Simulation summary

- CaLa2Se4 [No. 10], neutral antisite Ca on the La sublattice (Ca_La) (site 1 of 2), 28-atom cell: r2SCAN0 (remark: doubtful) net spin magnetisation per cell 0.000 Bohr magnetons, maximum local spin moment 0.000 Bohr magnetons
- Ge2Hf2Ni [No. 12], (010) surface plane, 7.8 Å film: HSE06 work function φ 4.3 eV
- Co2Ge2Nb [No. 139]: PBEsol incompressibility 198 GPa
- AlCo2Ge2 [No. 164]: PET-OMat-S (machine-learned potential) incompressibility 141 GPa